DFT results

amorphous InGaZnO4 of low density (4.75 g/cm³), H atom (neighbours Ga at 1.59 Å (which has 3 O), In at 2.25 Å (4 O); nearest O at 2.66 and 2.77 Å) at an O vacancy holding one H (charge 0; as H on metal; the missing O was bonded to 2 In and 1 Ga; nearest metals Ga at 1.6 Å, In at 2.3 Å, In at 3.2 Å, Ga at 3.3 Å and In at 3.6 Å) by LAK on r2SCAN geometries (remark: not checked against measurements; a learned potential made the glass; this form is never the stable one in HSE06) => isotropic ¹H hyperfine coupling 6.6 MHz, principal ¹H hyperfine value (smallest in size) 5.3 MHz, principal ¹H hyperfine value (middle in size) 6.1 MHz, principal ¹H hyperfine value (largest in size) 8.4 MHz